Formula  Space group  Method  Result
Nb12CrMn3  Fm-3, cubic  r2SCAN meta-GGA  bulk elastic modulus 159 GPa
SnIrTeSe6  P-3m1  r2SCAN+rVV10  magnetization M 0.00 μB/atom